According to DFT-r2SCAN, Ba2NF (I4_1/amd) has a nearest neighbours (Ba–N) of 2.65 Å and a nearest neighbours (Ba–F) of 2.85 Å.
According to DFT-r2SCAN, Pd2ZnIn (P4/mmm) has a nearest neighbours (Pd–Zn) of 2.65 Å and a nearest neighbours (Pd–In) of 2.83 Å.
According to r²SCAN+rVV10, Cs2PbCeSe4 (P2/m) has a nearest neighbours (Ce–Se) of 2.83 Å, a nearest neighbours (Pb–Se) of 3.07 Å and a nearest neighbours (Cs–Se) of 3.52 Å.
According to r²SCAN+U, Co2V3W(PO4)6 (P1) has a nearest neighbours (P–O) of 1.49 Å, a nearest neighbours (W–O) of 1.91 Å, a nearest neighbours (V–O) of 1.92 Å and a nearest neighbours (Co–O) of 2.09 Å.
According to DFT-r2SCAN, LaAuSi (P6_3/mmc) has a nearest neighbours (Au–Si) of 2.52 Å and a nearest neighbours (La–Au) of 3.30 Å.
According to r²SCAN+rVV10, UOBr4 (I4/m) has a nearest neighbours (U–O) of 2.04 Å and a nearest neighbours (U–Br) of 2.63 Å.
At the DFT-r2SCAN level, HfRh5Zn2 (I4/mmm) shows a nearest neighbours (Rh–Zn) of 2.60 Å, a nearest neighbours (Hf–Rh) of 2.74 Å and a nearest neighbours (Rh–Rh) of 2.74 Å.
According to DFT-r2SCAN, CsBC3BrF9 (P213) has a nearest neighbours (C–F) of 1.36 Å, a nearest neighbours (B–C) of 1.63 Å, a nearest neighbours (B–Br) of 2.05 Å and a nearest neighbours (Cs–F) of 3.21 Å.
At the r²SCAN+rVV10 level, RbMgUTe3 (P2_1/m) shows a nearest neighbours (Mg–Te) of 2.74 Å, a nearest neighbours (U–Te) of 3.13 Å and a nearest neighbours (Rb–Te) of 3.65 Å.
At the DFT-r2SCAN level, Li5Hg4Pb (P4/mmm) shows a nearest neighbours (Li–Hg) of 2.85 Å and a nearest neighbours (Li–Pb) of 3.08 Å.
According to r²SCAN+U, BaMnRuO6 (P312) has a nearest neighbours (Mn–O) of 1.89 Å, a nearest neighbours (Ru–O) of 1.91 Å and a nearest neighbours (Ba–O) of 2.68 Å.
According to r²SCAN+rVV10, TlIrOCl4 (C2/m) has a nearest neighbours (Ir–O) of 1.85 Å, a nearest neighbours (Ir–Cl) of 2.34 Å and a nearest neighbours (Tl–Cl) of 3.11 Å.
According to r²SCAN+rVV10, Y8GeP3Te4 (R-3m) has a nearest neighbours (Y–P) of 2.82 Å, a nearest neighbours (Y–Ge) of 2.84 Å and a nearest neighbours (Y–Te) of 3.11 Å.
According to DFT-r2SCAN, Ba2MgAg6Zn (C2/m) has a nearest neighbours (Ag–Zn) of 2.62 Å, a nearest neighbours (Mg–Ag) of 2.74 Å and a nearest neighbours (Ba–Ag) of 3.44 Å.
At the r²SCAN+U+rVV10 level, VI2 (R-3m) shows a nearest neighbours (V–I) of 2.86 Å.
According to r²SCAN+rVV10, CoHfTe2 (Cmce) has a nearest neighbours (Co–Te) of 2.53 Å and a nearest neighbours (Co–Hf) of 2.66 Å.
According to DFT-r2SCAN, Nb2Ni2In (P4_2/mnm) has a nearest neighbours (Ni–Ni) of 2.46 Å, a nearest neighbours (Nb–Ni) of 2.57 Å and a nearest neighbours (Ni–In) of 2.74 Å.
At the DFT-r2SCAN level, ruthenium tetraphosphide (C2/c) shows a nearest neighbours (P–P) of 2.17 Å and a nearest neighbours (Ru–P) of 2.30 Å.
At the DFT-r2SCAN level, PdCuAg4 (C2/m) shows a nearest neighbours (Ag–Ag) of 2.77 Å, a nearest neighbours (Cu–Ag) of 2.81 Å and a nearest neighbours (Pd–Cu) of 2.81 Å.
At the DFT-r2SCAN level, PtSnO4 (I4_1md) shows a nearest neighbours (Pt–O) of 2.00 Å and a nearest neighbours (Sn–O) of 2.03 Å.
At the r²SCAN+rVV10 level, BaBiAs (C2/m) shows a nearest neighbours (As–As) of 2.70 Å, a nearest neighbours (Bi–As) of 2.77 Å and a nearest neighbours (Ba–As) of 3.33 Å.
At the DFT-r2SCAN level, Ca3Ni2Zn3 (Pnma) shows a nearest neighbours (Ni–Zn) of 2.44 Å, a nearest neighbours (Ca–Zn) of 2.88 Å and a nearest neighbours (Ca–Ni) of 2.93 Å.
According to r²SCAN+rVV10, ZrNAt (Pmmn) has a nearest neighbours (Zr–N) of 2.15 Å and a nearest neighbours (Zr–At) of 3.06 Å.
At the DFT-r2SCAN level, TiTaCrIr (F-43m) shows a nearest neighbours (Ta–Cr) of 2.68 Å, a nearest neighbours (Ti–Cr) of 2.68 Å and a nearest neighbours (Ti–Ir) of 2.68 Å.
According to DFT-r2SCAN, La2PdSn (Amm2) has a nearest neighbours (Pd–Sn) of 2.95 Å and a nearest neighbours (La–Pd) of 3.22 Å.
At the DFT-r2SCAN level, Sr4Pd3Si (Pmm2) shows a nearest neighbours (Pd–Si) of 2.42 Å, a nearest neighbours (Pd–Pd) of 2.75 Å, a nearest neighbours (Sr–Pd) of 3.09 Å and a nearest neighbours (Sr–Si) of 3.14 Å.
According to r²SCAN+rVV10, AuBi2 (Pa-3) has a nearest neighbours (Au–Bi) of 2.87 Å.
According to DFT-r2SCAN, MgAuGa (Pnma) has a nearest neighbours (Au–Ga) of 2.58 Å and a nearest neighbours (Mg–Au) of 2.85 Å.
At the DFT-r2SCAN level, La2Ni3Ir (R-3m) shows a nearest neighbours (Ni–Ni) of 2.59 Å, a nearest neighbours (Ni–Ir) of 2.64 Å and a nearest neighbours (La–Ir) of 3.05 Å.
At the DFT-r2SCAN level, Ca2LaZn2Ga2 (R-3m) shows a nearest neighbours (Zn–Ga) of 2.55 Å, a nearest neighbours (Ca–Ga) of 3.14 Å and a nearest neighbours (La–Zn) of 3.27 Å.
At the r²SCAN+rVV10 level, AuP10 (P-1) shows a nearest neighbours (P–P) of 2.15 Å and a nearest neighbours (Au–P) of 2.37 Å.
At the r²SCAN+U level, NiTi2O2(PO4)2 (P2_1/c) shows a nearest neighbours (P–O) of 1.52 Å, a nearest neighbours (Ti–O) of 1.75 Å and a nearest neighbours (Ni–O) of 2.05 Å.